Calculated properties

Calculations on the (01-12) surface of scandium titanium nitride ScTi₂N₃ (space group P-3m1) with the study of adsorption in HSE06 (starting from r²SCAN's structures) yield an adsorption energy of Cl by HSE06 of -1.797 eV. With the study of adsorption in HSE06 (starting from r²SCAN's structures), we obtain for the (0001) surface of aluminum titanium vanadium nitride AlTi₂V₂N₃ (space group P6₃/mmc) an adsorption energy of Cl by HSE06 of -2.73 eV. With the study of adsorption in HSE06 (starting from r²SCAN's structures), we obtain for the (112) surface of Rh2HfSn (space group I4/mmm) an adsorption energy of Cl by HSE06 of -1.77 eV, an adsorption energy of CO by HSE06 of -1.39 eV and an adsorption energy of Cl less that of CO by HSE06 of -0.39 eV. With the study of adsorption in HSE06 (starting from r²SCAN's structures), we obtain for the (02-21) intermetallic Lu₂AgAl₃ surface (space group R-3m) (slab: large) an adsorption energy of Cl by HSE06 of -2.50 eV, an adsorption energy of OH by HSE06 of -2.10 eV and an adsorption energy of Cl less that of OH by HSE06 of -0.403 eV. Calculations on the (11-21) Ni₆Si₂B surface (space group P-62m) with the study of adsorption in HSE06 (starting from r²SCAN's structures) yield an adsorption energy of Cl by HSE06 of -1.451 eV. With the study of adsorption in HSE06 (starting from r²SCAN's structures), we obtain for the (001) surface of NdMg5Ni (space group Cmcm) an adsorption energy of Cl by HSE06 of -2.34 eV, an adsorption energy of OH by HSE06 of -1.81 eV and an adsorption energy of Cl less that of OH by HSE06 of -0.535 eV. With the study of adsorption in HSE06 (starting from r²SCAN's structures), we obtain for the (10-1) intermetallic Ti₃Nb₂Mo surface (space group P2₁/m) an adsorption energy of Cl by HSE06 of -2.724 eV. Calculations on the (001) intermetallic Mg₄NiPb surface (space group P4/nbm) with the study of adsorption in HSE06 (starting from r²SCAN's structures) yield an adsorption energy of Cl by HSE06 of -1.68 eV, an adsorption energy of OH by HSE06 of -1.41 eV and an adsorption energy of Cl less that of OH by HSE06 of -0.265 eV.